[r2SCAN + Landauer transport] O segregated to the Σ75 (3 -4 0)/(2 -11 10) asymmetric grain boundary (52.2°) in fcc Rh, lowest arrangement found, 3.69 solute atoms per nm² (remark: this method missed its lab check on pure metals' clean boundaries; the solute changed the boundary's structure; a lower structure may exist): ΔRA relative to the clean boundary = 0.079 fΩ m², areal resistance = 0.493 fΩ m², mean electron reflectance with the (3 -4 0) grain as the incident side = 53.7 %, mean electron reflectance with the (2 -11 10) grain as the incident side = 53.2 %, area-normalised Landauer conductance, G/A = 1.084 ×10¹⁵ S/m²
[r2SCAN + Landauer transport] P at the Σ3 (110) twist grain boundary in bcc Mo, substituting for Mo, 4.75 solute atoms per nm² (remark: this method missed its lab check on pure metals' clean boundaries; the solute changed the boundary's structure; may not be converged): ΔRA relative to the clean boundary = 0.191 fΩ m², areal resistance = 0.951 fΩ m², average electron reflection coefficient = 52.4 %, area-normalised Landauer conductance, G/A = 0.5508 ×10¹⁵ S/m²